Simulation summary

| Formula | Space group | Case | Functional | Remark | Result |
|---|---|---|---|---|---|
| CH4 on the Si-terminated (111) facet of TiSi2 (C54 structure) after preadsorption of 10.3 CH3 per nm² | - | periodic surface cell of 1.36 square nanometres | RPBE//rev-vdW-DF2 | the same calculation in rev-vdW-DF2 missed its lab check on clean surfaces; the surface itself rearranges; the layer rearranges into a lower form than its reference; the layer has a lower arrangement that the search missed; may include a further rebuilding of the surface | adsorption energy E_ads (negative = bound) 0.06 eV; change in adsorption energy relative to the clean surface (positive = weaker binding) 0.00 eV |
| reaction Al(Me-amd)I* → Al(Me-amd)* + I* on Al/Cu-terminated η2-CuAl(001) (axes b < c < a) | - | Me-amd: N,N'-dimethylacetamidinate | RPBE//rev-vdW-DF2 | the saddle has no imaginary mode on a rigid slab | Ea from the adsorbed reactant 0.77 eV |
| amorphous Ga2O3 (a-Ga2O3) | - | 72 Ga atoms, defect-free quenched configuration #7 | LAK on r2SCAN geometries | such values missed their lab check; a learned potential made the glass | mean absolute ⁷¹Ga quadrupolar coupling constant C_Q over all sites 16.7 MHz; average absolute nuclear quadrupole coupling constant (C_Q) of ⁷¹Ga for the 37 sites with 4-fold oxygen coordination 16.7 MHz; average absolute nuclear quadrupole coupling constant (C_Q) of ⁷¹Ga for the 29 sites with 5-fold oxygen coordination 16.9 MHz; average absolute nuclear quadrupole coupling constant (C_Q) of ⁷¹Ga for the 6 sites with 6-fold oxygen coordination 15.8 MHz |
| HCOOH* → HCOO* + H* on Ir(111) at a MeCp precoverage of 1.9 nm⁻² | - | periodic surface cell of 1.61 square nanometres | harmonic transition-state theory on RPBE//rev-vdW-DF2 | - | log10 of the reverse reaction rate per site in s⁻¹ at unit coverages and 300 °C 9.0 |
| bixbyite indium oxide | - | oxygen-site carbon, charge +3, spin 1/2, about C1 symmetry, nucleus: In with 5 O at 2.11 to 2.18 Å, 3.32 Å from the atom with the most spin | HSE06 | this charge is never the stable one | NQCC of ¹¹⁵In 136 MHz; asymmetry parameter of the electric-field-gradient (EFG) tensor 0.50; Voronoi spin population of the atom 0.154 electrons; s contribution to the site's PAW-sphere spin magnetisation 0.034 electrons; p-projected spin magnetization within the atom's PAW sphere 0.025 electrons; atomic d spin population ρd (PAW sphere) 0.011 electrons |
| monoclinic HfO2 | P21/c | Ca on Hf's site next to Zr on Hf's site, charge -1, spin 1/2, about C1 symmetry, nucleus: Zr with 7 O at 1.95 to 2.30 Å, part of the defect, 3.83 Å from the atom with the most spin | HSE06 | this charge is never the stable one; the sign means little, as η is near 1 | CQ(⁹¹Zr) -32.3 MHz; asymmetry parameter of the electric-field-gradient (EFG) tensor 0.98 |
| A-type lanthanum oxide | - | lanthanum-site manganese, charge +2, spin 1, about C3v symmetry, nucleus: La with 7 O at 2.35 to 2.73 Å, 4.03 Å from the atom with the most spin, mean of 6 alike | DD-PBE0 on HSE06 geometries | - | Voronoi spin population of the atom 0.000 electrons |
| gas-phase reaction CoCp2 + Si(OH)3(Si(OH)3) → Co(Si(OH)3)Cp + Si(OH)3(cyclo[CHCHCHCHCH]) | - | second reactant: a molecular model of an oxygen vacancy, which is an Si-Si bond; surface modeled: silica | ωB97X-D3(BJ) | another of the model's groups binds in the highest saddle, which may lie too low | ΔS‡ at 298 K and 1 bar, quartet path, relative to separated reactants -206.2 J/(mol K); zero-point energy correction to the enthalpy of activation relative to separated reactants, quartet pathway 10.4 kJ mol⁻¹ |
| complex of hydrogen with silicon-site boron close to where SiO2 meets (001)-oriented Si | - | located in Si, interface 1 at a distance of 7.8 Å | TASK | one site in one model; shallow levels aren't counted | single stable charge state over the full range of EF in the Si gap 0.00 e |
| SiO2 on polar-face GaN | - | Ga atom (bonded to 3 N at 1.92 to 1.94 Å and 1 O at 2.01 Å; bonded to the added O; 0.8 Å into the GaN from the interface at the Ga face (0001) of GaN) at a Ga dangling bond (backed by three N) with added OH (charge 0; 0.4 Å into the amorphous SiO2 from the interface at the Ga face (0001) of GaN) in a stack | r2SCAN ΔSCF on HSE06 geometries | atoms' shifts narrowly missed their lab check; one small model of the interface | Ga 2p BE shift vs. the same atom without the defect 1.02 eV |
| gaseous Ru(EtCp)Et(CO) | - | name: carbonyl(ethyl)(ethylcyclopentadienyl)ruthenium | G0W0@ωB97X-D3(BJ)//ωB97X-D3(BJ) | not checked against measurements | binding energy of the occupied level numbered 13 from the HOMO, degenerate sets counted once 14.6 eV; binding energy of the occupied level numbered 14 from the HOMO, degenerate sets counted once 14.6 eV; binding energy of the occupied level numbered 15 from the HOMO, degenerate sets counted once 14.8 eV; binding energy of the occupied level numbered 16 from the HOMO, degenerate sets counted once 15.6 eV; binding energy of the occupied level numbered 17 from the HOMO, degenerate sets counted once 16.9 eV; binding energy of the occupied level numbered 18 from the HOMO, degenerate sets counted once 17.8 eV |
| gas-phase reaction Pt(NH2)F5 + NH3 → Pt(NH2)2F4 + HF | - | - | PBE0-D3(BJ)//ωB97X-D3(BJ) | the same calculation in ωB97M-V missed its lab check on activation energies; strong spin-orbit coupling is left out | ΔH‡(298 K) relative to separated reactants on the triplet surface 8.4 kJ mol⁻¹ |
| monoclinic ZrO2 | P21/c | Al on Zr's site next to Ta on Zr's site, in its lowest form at each charge | r²SCAN | its two charges lie on unlike sites or axes; not checked against measurements | (0/1−) level relative to the valence band maximum 4.07 eV; dε(0/-1)/dP, referenced to the VBM 16 meV/GPa; pressure coefficient of EC − ε(0/-1) -15 meV/GPa |
| Co_6 on clean distorted-cubic TaN(100) | - | lowest-energy structure found, unreacted with the surface | PBEsol | the same calculation in r2SCAN+rVV10 missed its lab check; the intact adatom is only metastable; a soft, vacancy-free slab, unlike the real crystal; the flat form isn't level | Eb/n relative to isolated adatoms (positive = attractive) 0.75 eV |
| the reaction CH3NC(CH3)NCH* + O* → CH3NC(CH3)NC* + OH* on Co(0001) | - | - | harmonic transition-state theory on r2SCAN+rVV10//rev-vdW-DF2 | the same calculation in rev-vdW-DF2 missed its lab check on barriers | log10 of the forward rate constant in site⁻¹ s⁻¹ at 200 °C and unit coverages 1.3; log10 of the forward rate constant in site⁻¹ s⁻¹ at 300 °C and unit coverages 3.4; log10 of the forward rate constant in site⁻¹ s⁻¹ at 400 °C and unit coverages 4.9; log10 of the reverse reaction rate per site in s⁻¹ at unit coverages and 300 °C 3.1 |
| anatase TiO2(001) hydroxylated to 4.7 terminal OH groups/nm² | - | intact adsorbed HfI4, θ = 0.78 nm⁻² | r2SCAN on r2SCAN+rVV10 geometries | the real surface's full reconstruction is left out | ΔE_vac relative to the adsorbate-free surface 0.29 eV |
| ZnInGaO4 | R3m | B on Zn's site, ordered model, charge +1, no free-carrier scattering, 1e20 defects/cm³ | r2SCAN + T-matrix and Boltzmann transport | this method missed its lab check on dopants that give free carriers; the real, disordered material conducts heat much less well | average mass-only phonon-defect scattering rate at 1.5 THz 0.32 ns⁻¹ |
| HfZrO4 (HZO) | Pc | complex formed by oxygen-site carbon and hafnium-site gallium, polar orthorhombic phase, Hf and Zr in alternate (001) planes, charge +3, at a 3-fold site of O, C1 symmetry, local vibrational mode: the 3rd highest of 4 | RPBE at r2SCAN's lattice | its lab check passed, but had no case like this; the structure may be metastable in r2SCAN | ν_harm 872 cm^-1 |
| aqueous F⁻ attack on cluster-modeled low-k organosilicate (Si(OSiH3)(CH3)2-OSiH3) with Si-O bond rupture | - | extra explicit waters: 3, etchant: 1 M, mechanism: associative | ωB97M-V/SMD//B3LYP-D4 | this method missed its lab check | electronic part (gas phase) of the Gibbs activation barrier at 25 °C -68.6 kJ mol⁻¹; solvation part of ΔG_act (continuum model, T = 25 °C) 73.9 kJ mol⁻¹; ΔZPE‡ at 25 °C 12.7 kJ mol⁻¹; ΔH_therm contribution to ΔG‡(25 °C) -5.1 kJ mol⁻¹; entropy term (-TΔS) of the free energy barrier at 25 °C 69.4 kJ mol⁻¹ |
| Ge(100)-p(2×2) (clean, buckled dimers) | - | surface Ge atom (bonded to 3 Ge, and to Al of the adsorbate; 0.3 Å below the adsorbate-free surface's top heavy atom) beside intact adsorbed AlMe2Cl, θ = 0.78 nm⁻² | r2SCAN ΔSCF on r2SCAN+rVV10 geometries | its lab check passed, but had no case like this; a 3p hole stands in for the 3d one; at best metastable, as a reacted form is lower | BE(Ge 3d5/2) relative to E_vac of the surface prior to adsorption (single-line experimental calibration) 33.51 eV; ΔBE(Ge 3d5/2) vs. the substrate peak -0.29 eV; initial-state contribution to the Ge 3d5/2 core-level shift relative to the substrate peak -0.32 eV; final-state component of the Ge 3d5/2 CLS (referenced to the substrate line) 0.03 eV |
| (111) face of TiN with NH filling all positions of the missing next nitrogen layer | - | C atom (in CH3O3S, which has no bond to the surface; bonded to 3 H and S) of reacted MeSO3H (split into CH3O3S (with no bond to the surface) and H (on N)), θ = 1.08 nm⁻² | RPBE ΔSCF on r2SCAN+rVV10 geometries | not checked against measurements; an idealized termination; other products may be lower; the hole is probably overscreened in this small cell; a charge-transfer final state, so the main line may lie higher | core-level C 1s binding-energy shift (relative to C bonded to 3 H and S in gaseous MeSO3H, after adding the adsorbate-free surface's work function) -3.64 eV |
| reaction Rh(acac)(cod)* → Rh(acac)* + cod* on Rh(111) precovered with 0.6 acac per nm² | - | 1.57 nm² cell, acac: acetylacetonate, cod: 1,5-cyclooctadiene | rev-vdW-DF2 | DFT didn't follow the whole path | TS Rh···C distance (bond cleavage) 3.22 Å; abs(ν_imag) at the TS, rigid slab 32 cm^-1; net adsorbate charge at the transition state from Bader analysis -0.07 e; ZPE difference between transition state and initial state -0.09 eV |
| gas-phase reaction SiCl(CH3)(OH)2 + H2O → SiCl(OH)3 + CH4 | - | - | transition-state theory with Eckart tunneling on ωB97M-V//ωB97X-D3(BJ) | this method missed its lab check on rates; a lower saddle may exist | log₁₀ of the rate coefficient in cm³ molecule⁻¹ s⁻¹ at 100 °C in the high-pressure limit -36.8; log₁₀ of the rate coefficient in cm³ molecule⁻¹ s⁻¹ at 200 °C in the high-pressure limit -32.3; log₁₀ of the rate coefficient in cm³ molecule⁻¹ s⁻¹ at 300 °C in the high-pressure limit -29.3; log₁₀ of the rate coefficient in cm³ molecule⁻¹ s⁻¹ at 400 °C in the high-pressure limit -27.1 |
| bare (111)-oriented gold surface | - | ordered monolayer of the amine C4H11N (R-NH2 → RNH2*, R = butyl), 4.58 molecules per square nanometre, with 1 in the computational cell | optB88-vdW on rev-vdW-DF2 geometries | not checked against measurements; without the herringbone reconstruction | SAM formation energy per molecule vs the unfunctionalized surface and gas-phase precursor (negative if exothermic) -0.89 eV |
| aqueous conversion of [Mn(C3H4N2)2(H2O)4]²⁺ (octahedral, sextet, ligand bound by 2 ring N, protonated at ring N ×2) to [Mn(C3H4N2)2(H2O)5]²⁺ (pentagonal bipyramidal, sextet, ligand bound by 2 ring N, protonated at ring N ×2) | - | balanced by liquid water; ligand, in any protonation state: imidazole | r2SCAN-D4/SMD//B3LYP-D4 with no outer waters | not checked against measurements | change in standard Gibbs free energy at 25 °C 19.2 kJ mol⁻¹ |
| the reaction SiHBr2* → SiHBr* + Br* on W(110) | - | - | harmonic transition-state theory on rev-vdW-DF2 | this method missed its lab check on barriers | log10 k_fwd (s⁻¹) at 200 °C 12.3; log10 k_fwd (s⁻¹) at 300 °C 12.3; log10 k_fwd (s⁻¹) at 400 °C 12.3; log10 of the reverse reaction rate per site in s⁻¹ at unit coverages and 300 °C 2.4 |
| alpha-quartz silica | P3221 | silicon-site mercury, charge -1, spin 1/2, about C2 symmetry, nucleus: Si with 4 O at 1.58 to 1.64 Å, 3.38 Å from the atom with the most spin, mean of 2 alike | r2SCAN on HSE06 geometries | the isotropic part lacks core polarization | Fermi-contact hyperfine coupling a for silicon-29 7.60 MHz; axial spin-dipolar term b of the ²⁹Si A-tensor (A∥ = a_iso + 2b) -1.24 MHz |
| reactant complex of the gas-phase protolysis SnCl2 + (CH3)2NNH2 → Sn(CH3N(CH3)NH)Cl + HCl | - | spin multiplicity 1 | ωB97M-V//ωB97X-D3(BJ) | not checked against measurements | enthalpy relative to the separated reactants at 298 K -115.0 kJ mol⁻¹ |
| Cl-adsorbed In0.5Ga0.5As(110) (θ = 12.3 Cl/nm², initially adsorbate-free surface) | - | reaction 1/2 Cl2(g) → Cl(surface), in-plane supercell area: 1.46 nm2 | HSE06//r2SCAN+rVV10 | r2SCAN+rVV10 missed its lab check on metals; a rebuilt layer, which a real surface needn't reach; the alloy is an ordered stand-in | average reaction energy from zero to this coverage -1.44 eV; mean energy of reaction for raising the coverage from 11.0 per nm² to this value -1.20 eV |
| amorphous Si3N4 with 4.3 NH2 and 4.3 NH per nm² | - | etch step (*N)2(*NH)Si(NH2) + HF(g) + NH3(g) → (*N)(*NH)SiF(NH2) + *NH + NH3(g) (HF breaking the Si-N back bond (to *N), with NH3 as the proton's relay), at the Si that starts bonded to N at 1.71, N at 1.71, N at 1.81 and N at 1.85 Å, whose 1.81 Å bond breaks, 1.16 nm² cell | HSE06-D3(BJ)//r2SCAN+rVV10 | not checked against measurements; one patch of a glass that a learned potential made; one site of one small amorphous model; the surface is metastable, as it has a lower form | energy of reaction for the most favourable site examined, with reactants and products at infinite separation -2.17 eV |
| Co2Si (dicobalt silicide) | Pnma | cobalt atoms randomly occupying silicon lattice sites, defect site fraction 3.1/100 overall, 9% on Si sites, FM initial guess, static ions, mean over x, y and z | PBEsol + Kubo-Greenwood | may be somewhat high, as the method gives the perfect crystal a resistivity too; unreliable and perhaps mostly an artifact, as the method gives even the perfect crystal a sizable resistivity; the host has few or slow carriers, so it may be off severalfold; functionals differ widely on it; any ferromagnetism of this host is weak, and may not be real | spin-up residual resistivity (spin parallel to the initial moments) 140 micro-ohm cm; spin-down residual resistivity (spin antiparallel to the initial moments) 310 micro-ohm cm |
| subsurface nitrogen occupying an interstitial position in Al-terminated Al3Ti(110) | - | 4 N adatoms per cell (5.7 nm⁻²), the most weakly bound one moved to its preferred site between 2.15 and 5 Å deep while the rest remain adsorbed | r2SCAN+rVV10 on rescaled rev-vdW-DF2 geometries | the same calculation in rev-vdW-DF2 missed its lab check on pure metals | relative energy vs. surface N 0.43 eV |